Simulation summary

[SCAN] Mn2FeZnC [P4/mmm]: D(E) averaged from about 0.2 eV below to about 0.2 eV above EF = 0.444 states/eV per atom, spin polarization near EF = -5.81 %, largest atomic spin magnetic moment = 3.317 μB
[SevenNet-0 (machine-learned potential)] Pt2Ag3 [I4/mmm]: elastic modulus C44 = 33.43 GPa, ν (Hill average) = 0.412, longitudinal sound velocity vl (polycrystalline) = 3.498 km s⁻¹, speed of sound (shear waves, polycrystal) = 1.354 km s⁻¹, Debye temperature ΘD from the average sound velocity = 178.3 K